First-principles data

According to r²SCAN, the barium lanthanum tantalum oxide Ba4LaTa3O12 (No. 229) has a Ba 5d projected DOS at the Fermi level (states/eV per Ba atom) of 0.096, a La 5d projected DOS at the Fermi level (states/eV per La atom) of 0.37, a La 4f projected DOS at the Fermi level (states/eV per La atom) of 0.045, a Ta 5d projected DOS at the Fermi level (states/eV per Ta atom) of 1.38 and an O 2p projected DOS at the Fermi level (states/eV per O atom) of 0.051. At the r²SCAN level, Hf2Pd9Sb (P4/mmm) shows a Hf 5d projected DOS at the Fermi level (states/eV per Hf atom) of 0.21, a Pd 4d projected DOS at the Fermi level (states/eV per Pd atom) of 0.16, a Sb 5s projected DOS at the Fermi level (states/eV per Sb atom) of 0.021 and a Sb 5p projected DOS at the Fermi level (states/eV per Sb atom) of 1.00. At the r²SCAN level, Rh7Pt3 intermetallic (No. 12) shows a Rh 4d projected DOS at the Fermi level (states/eV per Rh atom) of 1.60 and a Pt 5d projected DOS at the Fermi level (states/eV per Pt atom) of 1.11. At the r²SCAN+rVV10 level, the niobium vanadium sulfide Nb2VS6 (No. 12) shows a Nb 4d projected DOS at the Fermi level (states/eV per Nb atom) of 0.43, a V 3d projected DOS at the Fermi level (states/eV per V atom) of 1.63 and a S 3p projected DOS at the Fermi level (states/eV per S atom) of 0.13. According to r²SCAN, La3Pd6Zn2 intermetallic (No. 229) has a La 5d projected DOS at the Fermi level (states/eV per La atom) of 0.81, a La 4f projected DOS at the Fermi level (states/eV per La atom) of 0.066, a Pd 4d projected DOS at the Fermi level (states/eV per Pd atom) of 0.12 and a Zn 3d projected DOS at the Fermi level (states/eV per Zn atom) of 0.006. According to r²SCAN, Pt4CuZn intermetallic (No. 123) has a Pt 5d projected DOS at the Fermi level (states/eV per Pt atom) of 0.68, a Cu 3d projected DOS at the Fermi level (states/eV per Cu atom) of 0.42 and a Zn 3d projected DOS at the Fermi level (states/eV per Zn atom) of 0.013. At the r²SCAN level, the magnesium iron iridium boride Mg2FeIr5B2 (No. 127) shows a Fe 3d projected DOS at the Fermi level (states/eV per Fe atom) of 0.43, an Ir 5d projected DOS at the Fermi level (states/eV per Ir atom) of 0.28 and a B 2p projected DOS at the Fermi level (states/eV per B atom) of 0.16. According to r²SCAN, Ba2PtAuZn6 (Fm-3m) has a Ba 5d projected DOS at the Fermi level (states/eV per Ba atom) of 1.78, a Pt 5d projected DOS at the Fermi level (states/eV per Pt atom) of 0.26, an Au 5d projected DOS at the Fermi level (states/eV per Au atom) of 0.078 and a Zn 3d projected DOS at the Fermi level (states/eV per Zn atom) of 0.008. At the r²SCAN level, MgZr3Fe8 intermetallic (No. 160) shows a Zr 4d projected DOS at the Fermi level (states/eV per Zr atom) of 0.42 and a Fe 3d projected DOS at the Fermi level (states/eV per Fe atom) of 0.40. According to r²SCAN, the calcium palladium antimonide CaPd7Sb2 (No. 139) has a Ca 3d projected DOS at the Fermi level (states/eV per Ca atom) of 0.19, a Pd 4d projected DOS at the Fermi level (states/eV per Pd atom) of 0.19, a Sb 5s projected DOS at the Fermi level (states/eV per Sb atom) of 0.052 and a Sb 5p projected DOS at the Fermi level (states/eV per Sb atom) of 0.46. At the r²SCAN level, NbMo5 intermetallic (No. 65) shows a Nb 4d projected DOS at the Fermi level (states/eV per Nb atom) of 0.43 and a Mo 4d projected DOS at the Fermi level (states/eV per Mo atom) of 0.41. At the r²SCAN level, the strontium magnesium copper germanide SrMgCu2Ge2 (No. 164) shows a Sr 4d projected DOS at the Fermi level (states/eV per Sr atom) of 0.49, a Cu 3d projected DOS at the Fermi level (states/eV per Cu atom) of 0.15, a Ge 4s projected DOS at the Fermi level (states/eV per Ge atom) of 0.021 and a Ge 4p projected DOS at the Fermi level (states/eV per Ge atom) of 0.66. According to r²SCAN, ordered NiAs0.5P0.5 (No. 14) has a Ni 3d projected DOS at the Fermi level (states/eV per Ni atom) of 0.39, an As 4s projected DOS at the Fermi level (states/eV per As atom) of 0.051, an As 4p projected DOS at the Fermi level (states/eV per As atom) of 0.25 and a P 3p projected DOS at the Fermi level (states/eV per P atom) of 0.24. At the r²SCAN level, LaAs2 (lanthanum diarsenide) (No. 141) shows a La 5d projected DOS at the Fermi level (states/eV per La atom) of 0.24, a La 4f projected DOS at the Fermi level (states/eV per La atom) of 0.081, an As 4s projected DOS at the Fermi level (states/eV per As atom) of 0.024 and an As 4p projected DOS at the Fermi level (states/eV per As atom) of 0.24. At the r²SCAN level, the titanium nickel aluminum silicide Ti3NiAl3Si2 (No. 189) shows a Ti 3d projected DOS at the Fermi level (states/eV per Ti atom) of 1.42, a Ni 3d projected DOS at the Fermi level (states/eV per Ni atom) of 0.55, an Al 3p projected DOS at the Fermi level (states/eV per Al atom) of 0.19 and a Si 3p projected DOS at the Fermi level (states/eV per Si atom) of 0.12. At the r²SCAN+rVV10 level, the barium indium selenide Ba2InSe4 (No. 11) shows a Ba 5d projected DOS at the Fermi level (states/eV per Ba atom) of 0.010, an In 5s projected DOS at the Fermi level (states/eV per In atom) of 0.007, an In 5p projected DOS at the Fermi level (states/eV per In atom) of 0.013 and a Se 4p projected DOS at the Fermi level (states/eV per Se atom) of 0.11.